At the rev-vdW-DF2 level, AsSeBr (space group P2₁/m) (remark: without LO-TO splitting) shows a highest optical phonon frequency at Γ of 249 cm-1.